Task: estimate the r²SCAN+rVV10 result for Ca-Ti co-doped wurtzite AlN with 16.7% Ca and 16.7% Ti on the cation sites ((0001) growth plane, +1% biaxial strain, disorder represented by a single quasi-random Al₃₂Ca₈Ti₈N₄₈ supercell).
Answer: ECN(Al) 3.9, average bond length of Al 1.910 Å, ECN(Ca) 4.1, average bond length of Ca 2.285 Å, ECN(Ti) 3.8 and average bond length of Ti 1.930 Å

Q: What does r²SCAN+rVV10 give for B3-type Al₀.₇₅Sc₀.₂₅N with B at 4.17% cation-site occupancy (fully relaxed, single Al₃₄Sc₁₂B₂N₄₈ SQS)?
A: The ECN(Al) is 4.0, the average bond length of Al is 1.904 Å, the ECN(Sc) is 4.0, the average bond length of Sc is 2.063 Å, the ECN(B) is 3.9 and the average bond length of B is 1.668 Å.

Task: estimate the r²SCAN+rVV10 result for NdAlO₃ in its perovskite form (space group R3̄c, zero stress) (remark: not checked against measurements; functionals give different space groups).
Answer: effective co-ordination number of aluminum 6, maximum Al displacement from the ideal position 0.00 Å and maximum O displacement from the ideal position 0.25 Å

Task: estimate the r²SCAN+rVV10 result for halite-type Al₀.₇₅Sc₀.₂₅N with lanthanum replacing 4.17% of the host cations (fully relaxed, single Al₃₄Sc₁₂La₂N₄₈ SQS).
Answer: ECN(Al) 5.6, average bond length of Al 2.059 Å, ECN(Sc) 5.8, average bond length of Sc 2.175 Å, ECN(La) 5.9 and average bond length of La 2.327 Å

Q: What does r²SCAN+rVV10 give for gadolinium-doped AlN, hexagonal BN-like polymorph with planarity enforced, 8.33% cation-site doping (fully relaxed, single Al₄₄Gd₄N₄₈ SQS)?
A: The ECN(Al) is 4.4, the average bond length of Al is 1.952 Å, the ECN(Gd) is 4.9, the average bond length of Gd is 2.233 Å, the ECN(N) is 4.3 and the average bond length of N is 1.961 Å.

Task: estimate the r²SCAN+rVV10 result for wurtzite AlN co-doped with 4.17% C and 4.17% O on the anion sublattice (unstrained Al₄₈C₂N₄₄O₂ supercell).
Answer: ECN(Al) 4.0, average bond length of Al 1.892 Å, ECN(N) 4.0, average bond length of N 1.890 Å, ECN(O) 3.9 and average bond length of O 1.949 Å

Task: estimate the r²SCAN+rVV10 result for zinc blende AlN co-doped with 25% Mg and 25% Ti on the cation sites (fully relaxed, single Al₂₄Mg₁₂Ti₁₂N₄₈ SQS).
Answer: ECN(Al) 3.9, average bond length of Al 1.900 Å, ECN(Ti) 3.9, average bond length of Ti 1.920 Å, ECN(Mg) 3.9 and average bond length of Mg 2.057 Å

Task: estimate the r²SCAN+rVV10 result for wurtzite AlN with In on 4.17% of the cation sites and Gd on 4.17% of the cation sites (stress-free, one quasi-random Al44In2Gd2N48 cell).
Answer: ECN(Al) 4.0, average bond length of Al 1.897 Å, ECN(In) 4.0, average bond length of In 2.114 Å, ECN(Gd) 4.0 and average bond length of Gd 2.210 Å

Task: estimate the r²SCAN+rVV10 result for Mg-Ta co-doped wurtzite AlN with 16.7% Mg and 8.33% Ta on the cation sites ((0001) growth plane, +3% biaxial strain, disorder represented by a single quasi-random Al₃₆Mg₈Ta₄N₄₈ supercell).
Answer: ECN(Al) 3.9, average bond length of Al 1.917 Å, ECN(Mg) 4.0, average bond length of Mg 2.082 Å, ECN(Ta) 3.9 and average bond length of Ta 1.960 Å

Task: estimate the r²SCAN+rVV10 result for zinc blende AlN co-doped with 16.7% Zn and 16.7% Si on the cation sites (fully relaxed, single Al₃₂Zn₈Si₈N₄₈ SQS).
Answer: ECN(Al) 3.9, average bond length of Al 1.882 Å, ECN(Si) 3.9, average bond length of Si 1.769 Å, ECN(Zn) 3.9 and average bond length of Zn 2.006 Å

Task: estimate the r²SCAN+rVV10 result for layered hexagonal (held flat) Al0.83Sc0.17N with Y on 12.5% of the cation sites (stress-free, one quasi-random Al34Sc8Y6N48 cell).
Answer: ECN(Al) 4.4, average bond length of Al 1.974 Å, ECN(Y) 4.8, average bond length of Y 2.225 Å, ECN(Sc) 4.8 and average bond length of Sc 2.114 Å

Task: estimate the r²SCAN+rVV10 result for yttrium-doped AlN, hexagonal BN-like polymorph with planarity enforced, 33.3% cation-site doping (fully relaxed, single Al₃₂Y₁₆N₄₈ SQS).
Answer: ECN(Al) 4.0, average bond length of Al 1.962 Å, ECN(Y) 4.7, average bond length of Y 2.249 Å, ECN(N) 3.8 and average bond length of N 2.019 Å

Task: estimate the r²SCAN+rVV10 result for gallium-doped Al₀.₆₇Sc₀.₃₃N, hexagonal BN-like polymorph with planarity enforced, 16.7% cation-site doping (epitaxially strained to the (0001) plane of the wurtzite phase at +3% biaxial strain, single Al₂₄Sc₁₆Ga₈N₄₈ SQS).
Answer: ECN(Al) 4.0, average bond length of Al 1.931 Å, ECN(Sc) 4.7, average bond length of Sc 2.092 Å, ECN(Ga) 4.0 and average bond length of Ga 1.970 Å

Q: What does r²SCAN+rVV10 give for Ge-doped zinc-blende AlN (6.25% of cation sites) with 2.08% compensating cation vacancies (fully relaxed, single Al₄₄Ge₃N₄₈ SQS)?
A: The ECN(Al) is 4.0, the average bond length of Al is 1.888 Å, the ECN(Ge) is 3.9, the average bond length of Ge is 1.869 Å, the ECN(N) is 3.9 and the average bond length of N is 1.887 Å.

Task: estimate the r²SCAN+rVV10 result for zinc blende AlN (fully relaxed cell).
Answer: ECN(Al) 4.0, average bond length of Al 1.890 Å, ECN(N) 4.0 and average bond length of N 1.890 Å

Q: What does r²SCAN+rVV10 give for layered hexagonal (held flat) Al0.75Sc0.25N with Y on 8.33% of the cation sites (clamped to the wurtzite phase's (0001) plane at -2% biaxial strain, one quasi-random Al32Sc12Y4N48 cell)?
A: The ECN(Al) is 3.2, the average bond length of Al is 1.809 Å, the ECN(Y) is 4.2, the average bond length of Y is 2.133 Å, the ECN(Sc) is 3.9 and the average bond length of Sc is 2.010 Å.

Task: estimate the r²SCAN+rVV10 result for w-AlN:Sc with Sc at 25% of cation sites ((0001) growth plane, +1% biaxial strain, disorder represented by a single quasi-random Al₃₆Sc₁₂N₄₈ supercell).
Answer: ECN(Al) 4.0, average bond length of Al 1.909 Å, ECN(Sc) 4.0, average bond length of Sc 2.083 Å, ECN(N) 3.8 and average bond length of N 1.938 Å

Q: What does r²SCAN+rVV10 give for Ca/Ta co-doped rocksalt AlN with 25% Ca and 12.5% Ta on the cation sites (fully relaxed, single Al₃₀Ca₁₂Ta₆N₄₈ SQS)?
A: The ECN(Al) is 4.6, the average bond length of Al is 1.986 Å, the ECN(Ta) is 5.1, the average bond length of Ta is 2.063 Å, the ECN(Ca) is 5.5 and the average bond length of Ca is 2.378 Å.

Task: estimate the r²SCAN+rVV10 result for scandium-doped AlN, hexagonal BN-like polymorph with planarity enforced, 27.1% cation-site doping (epitaxially strained to the (0001) plane of the wurtzite phase at +1% biaxial strain, single Al₃₅Sc₁₃N₄₈ SQS).
Answer: ECN(Al) 3.8, average bond length of Al 1.879 Å, ECN(Sc) 4.5, average bond length of Sc 2.050 Å, ECN(N) 3.8 and average bond length of N 1.915 Å

Task: estimate the r²SCAN+rVV10 result for wurtzite Al0.75Sc0.25N with Hf on 6.25% of the cation sites and compensating vacancies on 2.08% of the cation sites ((0001) film at -2% biaxial strain, one quasi-random Al32Sc12Hf3N48 cell).
Answer: ECN(Al) 4.0, average bond length of Al 1.887 Å, ECN(Sc) 4.0, average bond length of Sc 2.064 Å, ECN(Hf) 4.4 and average bond length of Hf 2.073 Å

Task: estimate the r²SCAN+rVV10 result for layered hexagonal (held flat) AlN with Y on 50% of the cation sites (stress-free, one quasi-random Al24Y24N48 cell).
Answer: ECN(Al) 3.7, average bond length of Al 1.956 Å, ECN(Y) 4.6, average bond length of Y 2.280 Å, ECN(N) 3.5 and average bond length of N 2.067 Å

Task: estimate the r²SCAN+rVV10 result for Ca/Hf co-doped rocksalt AlN with 25% Ca and 25% Hf on the cation sites (fully relaxed, single Al₂₄Ca₁₂Hf₁₂N₄₈ SQS).
Answer: ECN(Al) 4.7, average bond length of Al 2.031 Å, ECN(Hf) 5.7, average bond length of Hf 2.189 Å, ECN(Ca) 5.7 and average bond length of Ca 2.371 Å

Task: estimate the r²SCAN+rVV10 result for (Al, P)-codoped t-HfO₂ (P42/nmc) with dopants on 6.25% and 6.25% of cation sites, respectively (fully relaxed, single Hf₂₈Al₂P₂O₆₄ SQS) (remark: the tetragonal cell is distorted, and is tetragonal only on average).
Answer: ECN(Al) 4.9, average bond length of Al 1.869 Å, ECN(Hf) 6.5, average bond length of Hf 2.122 Å, ECN(P) 4.0 and average bond length of P 1.560 Å

Q: What does r²SCAN+rVV10 give for rutile-phase TiO₂ containing 1 Al and 1 Ta in place of Ti atoms per 8 formula units (most energetically favorable configuration examined, (101) film epitaxially constrained to the SnO₂ lattice, symmetry P1) (remark: not checked against measurements; for one orientation of the dopants)?
A: The effective co-ordination number of aluminum is 5.7, the maximum Al displacement from the ideal position is 0.02 Å, the average Ta bond length is 1.986 Å, the minimum first-shell bond length R_min of Ta is 1.940 Å, the effective co-ordination number of tantalum is 5.7 and the maximum Ta displacement from the ideal position is 0.12 Å.

Q: What does r²SCAN+rVV10 give for Al-doped monoclinic HfO₂ (P21/c) with Al on 12.5% of cation sites and charge-compensating vacancies on 3.12% of O sites (fully relaxed, single Hf₂₈Al₄O₆₂ SQS)?
A: The ECN(Al) is 5.3, the average bond length of Al is 1.923 Å, the ECN(Hf) is 6.5, the average bond length of Hf is 2.113 Å, the ECN(O) is 3.3 and the average bond length of O is 2.086 Å.

Task: estimate the r²SCAN+rVV10 result for halite-type Al₀.₆₇Sc₀.₃₃N with lanthanum replacing 2.08% of the host cations (fully relaxed, single Al₃₁Sc₁₆LaN₄₈ SQS).
Answer: ECN(Al) 5.7, average bond length of Al 2.067 Å, ECN(Sc) 5.8, average bond length of Sc 2.172 Å, ECN(La) 5.8 and average bond length of La 2.324 Å

Q: What does r²SCAN+rVV10 give for w-AlN:Lu with Lu at 16.7% of cation sites ((0001) growth plane, -2% biaxial strain, disorder represented by a single quasi-random Al₄₀Lu₈N₄₈ supercell)?
A: The ECN(Al) is 4.0, the average bond length of Al is 1.887 Å, the ECN(Lu) is 4.0, the average bond length of Lu is 2.130 Å, the ECN(N) is 3.8 and the average bond length of N is 1.905 Å.

Task: estimate the r²SCAN+rVV10 result for w-Al₀.₇₅Sc₀.₂₅N with 2.08% As on the anion sublattice (fully relaxed, single Al₃₆Sc₁₂N₄₇As SQS).
Answer: ECN(Al) 3.9, average bond length of Al 1.904 Å, ECN(Sc) 4.0, average bond length of Sc 2.084 Å, ECN(N) 3.8 and average bond length of N 1.933 Å

Q: What does r²SCAN+rVV10 give for Al-doped monoclinic HfO₂ (P21/c) with Al on 18.8% of cation sites and charge-compensating vacancies on 4.69% of O sites (fully relaxed, single Hf₂₆Al₆O₆₁ SQS)?
A: The ECN(Al) is 5.0, the average bond length of Al is 1.891 Å, the ECN(Hf) is 6.4, the average bond length of Hf is 2.108 Å, the ECN(O) is 3.1 and the average bond length of O is 2.058 Å.

Task: estimate the r²SCAN+rVV10 result for lanthanum-doped Al₀.₇₅Sc₀.₂₅N, hexagonal BN-like polymorph with planarity enforced, 8.33% cation-site doping (epitaxially strained to the (0001) plane of the wurtzite phase at -1% biaxial strain, single Al₃₂Sc₁₂La₄N₄₈ SQS).
Answer: ECN(Al) 3.3, average bond length of Al 1.831 Å, ECN(La) 4.0, average bond length of La 2.250 Å, ECN(Sc) 3.8 and average bond length of Sc 2.023 Å

Task: estimate the r²SCAN+rVV10 result for lanthanum-doped AlN, hexagonal BN-like polymorph with planarity enforced, 8.33% cation-site doping (epitaxially strained to the (0001) plane of the wurtzite phase at +2% biaxial strain, single Al₄₄La₄N₄₈ SQS).
Answer: ECN(Al) 3.7, average bond length of Al 1.872 Å, ECN(La) 4.4, average bond length of La 2.288 Å, ECN(N) 3.5 and average bond length of N 1.871 Å

Task: estimate the r²SCAN+rVV10 result for w-Al₀.₈₃Sc₀.₁₇N:Ga with Ga at 8.33% of cation sites (fully relaxed, single Al₃₆Sc₈Ga₄N₄₈ SQS).
Answer: ECN(Al) 4.0, average bond length of Al 1.898 Å, ECN(Ga) 4.0, average bond length of Ga 1.951 Å, ECN(Sc) 4.0 and average bond length of Sc 2.064 Å